## B₂NP (#156)
GGA-PBEsol results
calculated minimum direct band gap: 0.873 eV